Computed values

1. wurtzite AlN (P6₃mc, hexagonal), yttrium-nitrogen pair (Y_Al–Nᵢ), charge 0, Cs symmetry, atom: the defect's N, with 1 N, 2 Al and 1 Y as neighbours: r²SCAN single-atom (Einstein) wavenumber (stiffest axis, with all other atoms held) 1027 cm-1, single-atom (Einstein) wavenumber (middle axis, with all other atoms held) 579 cm-1, single-atom (Einstein) wavenumber (softest axis, with all other atoms held) 409 cm-1
2. rhombohedral LaAlO₃, magnesium-nitrogen pair (Mg_Al–N_O), charge +2, C1 symmetry, atom: the defect's N, with 2 O, 1 Al and 2 La as neighbours: r²SCAN single-atom (Einstein) wavenumber (stiffest axis, with all other atoms held) 727 cm-1, single-atom (Einstein) wavenumber (middle axis, with all other atoms held) 634 cm-1, single-atom (Einstein) wavenumber (softest axis, with all other atoms held) 526 cm-1
3. 2H-MoS₂ (P6₃/mmc, hexagonal), nitrogen substituting for sulfur (N_S), 2H polytype, at the measured lattice, charge -1, C3v symmetry, atom: the defect's N, with 3 Mo as neighbours: r²SCAN single-atom (Einstein) wavenumber (stiffest axis, with all other atoms held) 556 cm-1, single-atom (Einstein) wavenumber (middle axis, with all other atoms held) 537 cm-1, single-atom (Einstein) wavenumber (softest axis, with all other atoms held) 532 cm-1
4. B1 MgO, boron-titanium pair (B_Mg–Ti_Mg), charge +3, Cs symmetry, atom: the defect's B, with 3 O and 3 Mg as neighbours: r²SCAN single-atom (Einstein) wavenumber (stiffest axis, with all other atoms held) 1019 cm-1, single-atom (Einstein) wavenumber (middle axis, with all other atoms held) 1005 cm-1, single-atom (Einstein) wavenumber (softest axis, with all other atoms held) 661 cm-1